Calculated properties

## BiZnF7 [Pmma]
r²SCAN+rVV10 results
density: 4.91 g/cm³
energy above competing phases: 31 meV/atom
cohesive energy: 3.35 eV/atom

## trigonal I4 K3 O3 Rb3 Sn2 [P-3m1]
HSE06 results
computed least direct gap: 3.36 eV
computed band gap with spin-orbit coupling: 3.23 eV